Computed values

K₂Mn₃S₄ in P2/c, transition: Néel | r2SCAN linear response | Curie-Weiss temperature by linear response -1872 K
Sr2CrRuO6 in R-3, transition: Curie | r2SCAN linear response | Curie-Weiss temperature by linear response -850 K | magnon bandwidth by linear response 164 meV
LaMn₇O₁₂ in Im3̄, transition: Curie | PBE linear response | Curie-Weiss temperature by linear response -143 K
KLiMn₂P₂ in P4/nmm, transition: Néel | r2SCAN linear response | Curie-Weiss temperature by linear response -2602 K | magnon bandwidth by linear response 147 meV